According to r²SCAN with HSE06 band edges, Cl at the O position in LuNbO4 (P2/c, No. 13) (Wyckoff site 4g, x = 0.25, y = 0.07, z = 0.59) (remark: further charges may be stable) has an emission FWHM at 300 K for hole capture in charge state 0 of 0.58 eV.
According to HSE06, the Cu4TiTe4 (101) surface (I-42m, No. 121) (half a layer of Cu termination above Te, from the bulk band edges) has an E_vac − E_VBM of 5.10 eV.